Simulation summary

| crystal | space group | system | functional | remark | result |
|---|---|---|---|---|---|
| CaIrNiP2 | I-4m2 | (100) surface, slab thickness = 5.9 Å | HSE06 | - | calculated Eg 0.0 eV |
| Mn2Fe5Co | P-6m2 | - | r2SCAN | doubtful | average volume per atom 13 Å3/atom |
| Ta10Nb2Ru3 | Cm | - | r2SCAN | - | volumetric mass density 15.03 g cm⁻³; mean nearest-neighbour distance 2.759 angstrom; lattice constant a 7.909 angstrom; b 13.69 angstrom; lattice parameter c 5.381 angstrom; angle β between the conventional lattice vectors a and c 119.4 deg |
| Sr2Rh4Sn3Sb | C222 | Pb at the Sn position (Pb_Sn) (5-fold site), 1 out of 9 | PBEsol | - | substitution energy 0.9 eV |
| 3R-silver indium oxide | - | W at the Ag position (W_Ag), 1 out of 7 | r2SCAN | doubtful: the moment doesn't fit the electron count, so bands are partly filled on this k-mesh | net spin magnetic moment per cell 1.519 μ_B; largest on-site spin moment 0.628 μ_B |
| In6PAs5 | R3 | neutral As vacancy (V_As) (site 1 of 3), pure-element reservoirs, 24-atom supercell | r2SCAN | - | ΔEf 2.9 eV |
| TaMo3S6Se2 | P-6m2 | Cl at the S position (Cl_S) (site 3 of 3), 1 out of 18 | HSE06+D3(BJ) | doubtful: it includes the strain energy of another functional's geometry | substitution energy 1.3 eV |
| ZnInNO | Pca2_1 | (100) surface, slab thickness = 5.9 Å | r2SCAN | - | conduction band minimum below the vacuum level 4.3 eV |